First-principles data

With PET-OMAD-S (machine-learned potential), we obtain for RbScO2 (P4/nmm, no. 129) an elastic constant C44 of 23.81 GPa, a Poisson's ratio (Hill average) of 0.279, a longitudinal speed of sound in a polycrystal of 5.139 km/s, a transverse speed of sound in a polycrystal of 2.843 km/s and an elastic Debye temperature of 364.9 K.
Calculations on Ba2SrMg2As4 (C2/m) with rVV10 (remark: doubtful: it includes the strain energy of another functional's geometry) yield a formation energy of -1.01 eV/atom.
Calculations on MgZr3O (Pm-3m) with MACE-MPA-0 (machine-learned potential) yield a lowest optical phonon at the zone centre (negative if imaginary) of 140.2 cm⁻¹.
Calculations on ZrCuGa (F-43m) with rMS-RPBEl yield a density of states within about 0.2 eV of the Fermi level of 0.091 states/eV per atom.
Calculations on Hf4GaP (I422) with WC yield a volume of 18.3 Å³/atom.
Calculations on YScPdAg (Amm2) with optB88-vdW (remark: doubtful: it includes the strain energy of another functional's geometry) yield a formation energy of -0.58 eV/atom.
In experiments on Sr2AlTaO6 (Fm-3m), a = 7.791 Å (double perovskite). Calculations on double perovskite Sr2AlTaO6 (Fm-3m, no. 225) with DFT-r2SCAN yield a lattice constant a of 7.794 Å, a density of 6.721 g/cm³, a mean distance to the nearest neighbour of 2.089 Å and a mean distance from Sr to its 12 nearest neighbours of 2.756 Å.
With PET-OMAD-S (machine-learned potential), we obtain for ordered NbAs0.5P0.5 (Pmc2_1, no. 26) a bulk modulus of 144 GPa.
Calculations on Ta2WO8 (Cm, no. 8) (biaxial ε∥ = +1.5%, (001) plane) with SevenNet-0 (machine-learned potential) (remark: doubtful) yield an energy relative to the unstrained cell of 10.55 meV/atom and a mean in-plane stress, positive in tension of 7.659 GPa.
Calculations on Sc3N2 (P-3m1, no. 164) with PET-OMAD-S (machine-learned potential) yield an elastic constant C44 of 33.80 GPa, a Poisson's ratio (Hill average) of 0.280, a longitudinal speed of sound in a polycrystal of 7.315 km/s, a transverse speed of sound in a polycrystal of 4.046 km/s and an elastic Debye temperature of 561.2 K.
With PET-OMat-S (machine-learned potential), we obtain for ordered In0.5Ga0.375Al0.125P (P-4m2, no. 115) a shear modulus (Hill average) of 37.38 GPa, a Young's modulus (Hill average) of 94.81 GPa, an elastic constant C11 of 125.2 GPa, an elastic constant C12 of 28.23 GPa, an elastic constant C13 of 50.80 GPa and an elastic constant C33 of 103.2 GPa.
Calculations on ordered Tl2S0.5Se0.5 (C2/m, no. 12) with r²SCAN+rVV10 yield a formation energy of -0.42 eV/atom.
With SevenNet-0 (machine-learned potential), we obtain for LaYCu4 (F-43m) a volume of 18.1 Å³/atom.
Calculations on Sr2Rh3Zn (R-3m, no. 166) with DFT-r2SCAN yield a formation energy of -0.36 eV/atom.
With DFT-r2SCAN, we obtain for BeCuAgSnTe4 (I-4, no. 82) a calculated band gap of 0.00 eV.
With DFT-r2SCAN, we obtain for Zn2CdS2Se (Cmc21) a density of 4.788 g/cm³, a mean distance to the nearest neighbour of 2.391 Å, a lattice constant a of 12.04 Å, a lattice constant b of 6.883 Å, a lattice constant c of 6.466 Å and a mean distance from the Zn site to its 4 nearest neighbours of 2.369 Å.